DFT-HSE06 predicts that a neutral missing S atom (V_S) (site 1 of 2) in BaLaMn2S5 (P4/mmm) (36-atom host supercell, chemical potentials taken from the elemental phases) (remark: not the ground state; doubtful: it includes the strain energy of another functional's geometry) has a ΔEf of 1.02 eV.

N12 predicts that a neutral O vacancy in Ba3In2O4S2 (I4/mmm) (33-atom cell, from the pure elements) (remark: doubtful: it includes the strain energy of another functional's geometry) has a ΔEf of 2.93 eV.

DFT-PBEsol predicts that a neutral missing Si atom (V_Si) (site 5 of 8) in Ge5Si8Sn (Cm) (28-atom host supercell, chemical potentials taken from the elemental phases) has a ΔEf of 1.53 eV.

MS-PBEl predicts that a neutral missing Ge atom (V_Ge) (site 2 of 3) in CGe5Si6 (C222) (24-atom host supercell, chemical potentials taken from the elemental phases) (remark: doubtful: it includes the strain energy of another functional's geometry) has a ΔEf of 3.40 eV.

GAM predicts that a neutral missing N atom (V_N) (next to 1 In, 3 Sc and 2 Y) in ordered YSc1.5In1.5N4 (Cmm2) (32-atom host supercell, chemical potentials taken from the elemental phases) (remark: doubtful: it includes the strain energy of another functional's geometry) has a ΔEf of 2.19 eV.

DFT-PBEsol predicts that a neutral Nb-on-Zr antisite (Nb_Zr) in N3NbTiZr (C2/c) (36-atom host supercell, chemical potentials taken from the elemental phases) has a ΔEf of 1.34 eV.

PET-OMat-S (machine-learned potential) gives a neutral H interstitial defect (H_i) in CuLa3N3 (P4/mmm) (28-atom host supercell, chemical potentials taken from the elemental phases) a ΔEf of -0.42 eV.

DFT-r2SCAN predicts that a neutral missing Te atom (Va_Te) (site 3 of 4) in Mo3Se4Te4V (P1) (24-atom host supercell, chemical potentials taken from the elemental phases) (remark: doubtful: it includes the strain energy of another functional's geometry) has a ΔEf of 2.24 eV.

DFT-r2SCAN gives a neutral B interstitial defect (B_i) in Au2MnNb (P4/mmm) (32-atom host supercell, chemical potentials taken from the elemental phases) (remark: doubtful: it includes the strain energy of another functional's geometry) a ΔEf of 1.93 eV.

DFT-r2SCAN predicts that a neutral Bi-on-Ag antisite in AgZnBi (C2/m) (24-atom cell, from the pure elements) (remark: doubtful: it includes the strain energy of another functional's geometry) has a ΔEf of 1.40 eV.

PET-OMat-S (machine-learned potential) gives a neutral Ag-on-Pt antisite (Ag_Pt) (site 3 of 3) in AgPt5Zn4 (P4/mmm) (40-atom host supercell, chemical potentials taken from the elemental phases) a ΔEf of 0.30 eV.

DFT-HSE06 gives a neutral O vacancy in Cs2IrPdO6 (P-3m1) (30-atom cell, from the pure elements) (remark: not the ground state; doubtful: it includes the strain energy of another functional's geometry) a ΔEf of 1.32 eV.

DFT-r2SCAN gives a neutral missing Pd atom (V_Pd) in pyrite-type N2Pd (48-atom supercell, Pd-rich conditions) (remark: doubtful) a ΔEf of -0.25 eV.

DFT-r2SCAN gives a neutral Ca-on-Rh antisite (Ca_Rh) in Ca2In3Rh (R-3m) (24-atom host supercell, chemical potentials taken from the elemental phases) (remark: doubtful: the cell, or its vacuum, may be too small for this result) a ΔEf of 0.80 eV.

DFT-HSE06 gives a neutral In vacancy (site 1 of 2) in InGaN2 (Cc) (32-atom cell, from the pure elements) (remark: doubtful: it includes the strain energy of another functional's geometry) a ΔEf of 6.12 eV.

DFT-PBEsol gives a neutral N vacancy in K2NiPbN6O12 (Fm-3) (44-atom cell, from the pure elements) a ΔEf of 1.50 eV.

SevenNet-l3i5 (machine-learned potential) predicts that a neutral As-on-Al antisite (As_Al) (site 1 of 2) in ordered Ga0.75Al0.25As0.125Sb0.875 (P3m1) (48-atom host supercell, chemical potentials taken from the elemental phases) has a ΔEf of 1.13 eV.

MACE-MPA-0 (machine-learned potential) predicts that a neutral Zr-on-Ru antisite (Zr_Ru) in Ru2SnZr (P4/mmm) (32-atom host supercell, chemical potentials taken from the elemental phases) has a ΔEf of 1.27 eV.

rSCAN gives a neutral Ge vacancy in SnGeSi (I-4m2) (30-atom cell, from the pure elements) (remark: doubtful: it includes the strain energy of another functional's geometry) a ΔEf of 2.43 eV.

DFT-r2SCAN predicts that a neutral Ga-on-As antisite (site 5 of 7) in Ga7AlAs7Sb (R3m) (48-atom cell, from the pure elements) has a ΔEf of 2.23 eV.

SCAN predicts that a neutral missing Mg atom (V_Mg) in Hf3MgN4 (Pm-3m) (32-atom host supercell, chemical potentials taken from the elemental phases) (remark: doubtful: it includes the strain energy of another functional's geometry) has a ΔEf of 1.73 eV.

DFT-HSE06 predicts that a neutral Ag vacancy in Sr5Pd2Ag (Fmmm) (32-atom cell, from the pure elements) (remark: doubtful: it includes the strain energy of another functional's geometry) has a ΔEf of 0.87 eV.

DFT-r2SCAN predicts that a neutral missing In atom (V_In) (next to 4 In, 7 Mg and 1 Zn) in ordered Mg0.8Zn0.2In (P-1) (30-atom host supercell, chemical potentials taken from the elemental phases) has a ΔEf of 0.68 eV.

DFT-PBEsol gives a neutral missing N atom (V_N) in N2OZr8 (C2/m) (33-atom host supercell, chemical potentials taken from the elemental phases) a ΔEf of 4.45 eV.